Calculated properties

With r2SCAN, we obtain for the NiFe (001) surface (#51) (4.3 Å thick layer) an average DOS within approximately ±0.2 eV of the Fermi level of 0.604 states/eV per atom, a spin polarization around the Fermi energy of -48.97 % and a maximum local spin moment of 3.153 μ_B.

Calculations on TaNb2N3 (Amm2) with r2SCAN (remark: doubtful) yield an average DOS within approximately ±0.2 eV of the Fermi level of 0.054 states/eV per atom.

Calculations on TiVSi4 (F222) with LDA yield an average DOS within approximately ±0.2 eV of the Fermi level of 0.339 states/eV per atom.

With PBE, we obtain for the (100) surface of NbMo (Cmmm) (8.1 Å film) an average DOS within approximately ±0.2 eV of the Fermi level of 1.127 states/eV per atom.

Calculations on the Si3C (11-20) surface (#156) (5.1 Å thick layer) with PBEsol yield an average DOS within approximately ±0.2 eV of the Fermi level of 0.477 states/eV per atom.

Calculations on the B19 TiAu (110) surface (6.1 Å thick layer) with RPBE yield an average DOS within approximately ±0.2 eV of the Fermi level of 1.036 states/eV per atom, a spin polarization around the Fermi energy of 20.67 % and a maximum local spin moment of 0.862 μ_B.

Calculations on the (010) surface of WSiGe (Pmmn) (4.0 Å film) with PBE yield an average DOS within approximately ±0.2 eV of the Fermi level of 1.129 states/eV per atom.

Calculations on the TaNbC2 (11-20) surface (#187) (5.6 Å thick layer) with PBEsol yield an average DOS within approximately ±0.2 eV of the Fermi level of 0.267 states/eV per atom.

Calculations on the (10-10) surface of NiAs-type PtSn (P63/mmc) (3.6 Å film) with optB88-vdW yield an average DOS within approximately ±0.2 eV of the Fermi level of 0.504 states/eV per atom.

Calculations on a sheet of NbSSe (R3m) (1 layer) with LDA yield an average DOS within approximately ±0.2 eV of the Fermi level of 0.920 states/eV per atom.

With PBEsol, we obtain for orthorhombic WP an average DOS within approximately ±0.2 eV of the Fermi level of 0.393 states/eV per atom.

With PBEsol, we obtain for WMoN (#10) an average DOS within approximately ±0.2 eV of the Fermi level of 0.559 states/eV per atom.

With r2SCAN, we obtain for PtGa (P213) an average DOS within approximately ±0.2 eV of the Fermi level of 0.201 states/eV per atom.

With rev-vdW-DF2, we obtain for a sheet of CrPI (R3m) (3 layers) an average DOS within approximately ±0.2 eV of the Fermi level of 0.614 states/eV per atom, a spin polarization around the Fermi energy of 98.68 % and a maximum local spin moment of 2.364 μ_B.

With LDA, we obtain for the (110) surface of MnNiAl2 (P4/mmm) (9.9 Å film) an average DOS within approximately ±0.2 eV of the Fermi level of 0.576 states/eV per atom, a spin polarization around the Fermi energy of -21.53 % and a maximum local spin moment of 2.717 μ_B.

With PBE, we obtain for the (10-10) surface of TiWGe (P-62m) (18.2 Å film) an average DOS within approximately ±0.2 eV of the Fermi level of 0.784 states/eV per atom.

Calculations on the FeNi6 (100) surface (#12) (4.1 Å thick layer) with LDA yield an average DOS within approximately ±0.2 eV of the Fermi level of 1.612 states/eV per atom, a spin polarization around the Fermi energy of -79.31 % and a maximum local spin moment of 2.908 μ_B.

With LDA, we obtain for a (100) slab of VO2(R) (11.3 Å thick layer) an average DOS within approximately ±0.2 eV of the Fermi level of 0.649 states/eV per atom.

With r2SCAN, we obtain for MgAg2 (#71) an average DOS within approximately ±0.2 eV of the Fermi level of 0.275 states/eV per atom and a ⟨vF⟩ of 13.03 10⁵ m/s.

With r²SCAN+SOC, we obtain for the PbSiGe2 (11-20) surface (#156) (10.6 Å thick layer) an average DOS within approximately ±0.2 eV of the Fermi level of 0.308 states/eV per atom.

With PBE, we obtain for the CaF2-type PtAl2 (110) surface (12.6 Å thick layer) an average DOS within approximately ±0.2 eV of the Fermi level of 0.427 states/eV per atom.

Calculations on the (001) surface of MgPb (Pmma) (16.0 Å film) with LDA yield an average DOS within approximately ±0.2 eV of the Fermi level of 0.472 states/eV per atom.

Calculations on ZrTi2N3 (#71) with PBE yield an average DOS within approximately ±0.2 eV of the Fermi level of 0.425 states/eV per atom.

Calculations on a 2D slab of FeCoSeTe (#25) (1-layer) with rev-vdW-DF2 yield an average DOS within approximately ±0.2 eV of the Fermi level of 0.521 states/eV per atom.

Calculations on InGaNAs (#160) with LDA yield an average DOS within approximately ±0.2 eV of the Fermi level of 0.306 states/eV per atom.

With PBEsol, we obtain for the hcp Ti (0001) surface (4.6 Å thick layer) an average DOS within approximately ±0.2 eV of the Fermi level of 1.999 states/eV per atom.

Calculations on a sheet of TaMoO4 (Pm) (2 layers) with rev-vdW-DF2 yield an average DOS within approximately ±0.2 eV of the Fermi level of 0.311 states/eV per atom.

With r2SCAN, we obtain for the NaAlGe (100) surface (#129) (10.4 Å thick layer) an average DOS within approximately ±0.2 eV of the Fermi level of 0.143 states/eV per atom.

Calculations on the NiAs-type IrSn (10-10) surface (6.9 Å thick layer) with r2SCAN yield an average DOS within approximately ±0.2 eV of the Fermi level of 0.437 states/eV per atom.

Calculations on the LaAgCoGe2 (100) surface (#119) (8.4 Å thick layer) with PBEsol yield an average DOS within approximately ±0.2 eV of the Fermi level of 0.767 states/eV per atom, a spin polarization around the Fermi energy of -4.09 % and a maximum local spin moment of 1.015 μ_B.

With PBE, we obtain for the (110) surface of VPtNi (Imm2) (8.7 Å film) an average DOS within approximately ±0.2 eV of the Fermi level of 1.178 states/eV per atom.

With PBE, we obtain for the tetragonal WSi2 (001) surface (#139) (3.9 Å thick layer) an average DOS within approximately ±0.2 eV of the Fermi level of 1.099 states/eV per atom.